- ordered Sb<sub>2</sub>Se<sub>0.5</sub>Te<sub>2.5</sub> (010) surface (Cm), 4.2 Å film: DFT (r2SCAN) electron affinity (EA) 3.5 eV
- PbBr2, sheet: DFT (PBE) electron affinity (EA) 4.3 eV
- SnGeSe4 (C2/m), sheet, 2 layers: PBE+D3(BJ) electron affinity (EA) 5.6 eV
- ZnCd<sub>2</sub>Te<sub>3</sub> (11-20) surface (P3m1), 9.0 Å film: PBE+D3(BJ) electron affinity (EA) 3.6 eV